Computed values

Cu2SiS3 (Fdd2), I substituting for S (site 3 of 3), 1 in 12 by r2SCAN+D3(BJ)-ATM (remark: doubtful: it includes the strain energy of another functional's geometry) => substitution energy 2.36 eV
NiCaBa3 (R-3m), Zn incorporated on the Ni sublattice (Zn_Ni), 1/7 substitution by PBEsol => substitution energy 0.00 eV
Ga8P2As5Sb (Pm), Si incorporated on the Ga sublattice (Si_Ga) (site 5 of 8), 1/16 substitution by PBEsol (remark: doubtful) => substitution energy 1.07 eV
orthorhombic Ba2SiO4 (Pnma), Na substituting for Ba (20-fold site), 1 in 8 by LDA (remark: doubtful: it includes the strain energy of another functional's geometry) => substitution energy 5.29 eV